ωB97M-V with measured sublimation enthalpies and rev-vdW-DF2's formation energy of the solid gives the reaction Ni(dmap)2(g) + 2/3 Si3H8(g) → NiSi2(s) + CH3N(CH3)CH2C(CH3)O(g) + CH3CHCH2(g) + CH3NCH2(g) + 8/3 H2(g) + H2O(g) (dmap: 1-dimethylamino-2-propoxide) (remark: this method missed its lab check) a reaction enthalpy at 298 K of -0.45 eV.
ωB97M-V with measured sublimation enthalpies gives the reaction Mo(N(CH3)2)4(g) + 8/3 SiH4(g) → Mo(s) + 8/3 SiH3N(CH3)2(g) + 2/3 N2(g) + 8/3 CH4(g) (remark: this method missed its lab check) a reaction enthalpy at 298 K of -5.08 eV.
CCSD(T) with measured sublimation enthalpies gives the reaction Ru(dmpd)2(g) + 7 HCHO(g) → Ru(s) + 7 C2H2(g) + 7 CO(g) + 11 H2(g) (dmpd: 2,4-dimethylpentadienyl) a reaction enthalpy at 298 K of 15.14 eV.
ωB97M(2) with measured sublimation enthalpies and rev-vdW-DF2's formation energy of the solid predicts that the reaction 3 Cu(P(CH3)3)Cp(g) + 4 Al(C2H5)3(g) → Cu3Al(s) + 3 AlCp(g) + 3 P(CH3)3(g) + 12 C2H4(g) + 6 H2(g) (remark: the same calculation in ωB97M-V missed its lab check) has a reaction enthalpy at 298 K of 11.86 eV.
ωB97M(2) with measured sublimation enthalpies gives the reaction Ir(CH2CHCHCH2)Cp(g) + 1/4 N2H4(g) → Ir(s) + CpH(g) + CH2CHCHCH2(g) + 1/4 N2(g) (remark: the same calculation in ωB97M-V missed its lab check) a reaction enthalpy at 298 K of 0.34 eV.
ωB97M-V with measured sublimation enthalpies and rev-vdW-DF2's formation energy of the solid gives the reaction 2 Ni(CH2CHCH2)2(g) + SiH3CH3(g) → Ni2Si(s) + 7/2 CH3CHCH2(g) + 1/2 CH2CCH2(g) + CH3(g) (remark: this method missed its lab check) a reaction enthalpy at 298 K of -3.36 eV.
ωB97M(2) with measured sublimation enthalpies gives the reaction Rh(MeCp)(chd)(g) + 1/4 CH3CH2OH(g) → Rh(s) + C6H6(g) + 1/4 CH2CO(g) + 3 C2H2(g) + 2 H2(g) (chd: 1,3-cyclohexadiene) (remark: the same calculation in ωB97M-V missed its lab check) a reaction enthalpy at 298 K of 6.86 eV.
ωB97M(2) with measured sublimation enthalpies and rev-vdW-DF2's formation energy of the solid gives the reaction RhF6(g) + 4 [Al(CH3)2Cl]2(g) + 9/2 H2(g) → RhAl(s) + 4 Al(CH3)Cl2(g) + 3 Al(CH3)F2(g) + 9 CH4(g) (remark: the same calculation in ωB97M-V missed its lab check) a reaction enthalpy at 298 K of -19.43 eV.
ωB97M-V with measured sublimation enthalpies and rev-vdW-DF2's formation energy of the solid gives the reaction Pt(MeCp)(CH3)3(g) + 1/2 Si2H6(g) → PtSi(s) + cyclo[C(CH2)CHCHCHCH](g) + 3/2 C2H4(g) + 7/2 H2(g) (remark: this method missed its lab check) a reaction enthalpy at 298 K of -0.70 eV.
ωB97M(2) with measured sublimation enthalpies and rev-vdW-DF2's formation energy of the solid gives the reaction MoOCl4(g) + 6 Si2Cl6(g) + H2(g) → MoSi2(s) + 10 SiCl4(g) + H2O(g) (remark: the same calculation in ωB97M-V missed its lab check) a reaction enthalpy at 298 K of -6.14 eV.
ωB97M(2) with measured sublimation enthalpies and rev-vdW-DF2's formation energy of the solid predicts that the reaction TiCl₄(g) + 2 Si₂H₆(g) → TiSi₂(s) + 2 SiCl₂(g) + 6 H₂(g), per TiCl₄ consumed (remark: the same calculation in ωB97M-V missed its lab check) has a reaction enthalpy at 298 K of 1.57 eV.
CCSD(T) with measured sublimation enthalpies and rev-vdW-DF2's formation energy of the solid predicts that the reaction Ta(CH3O)5(g) + 2 SiH4(g) → TaSi2(s) + 5 CO(g) + 23/2 H2(g) has a reaction enthalpy at 298 K of 6.76 eV.
CCSD(T) with measured sublimation enthalpies and rev-vdW-DF2's formation energy of the solid predicts that the reaction 3 RhH(PF3)4(g) + 4 SiH4(g) → Rh3Si4(s) + 12 PF3(g) + 19/2 H2(g) has a reaction enthalpy at 298 K of -0.34 eV.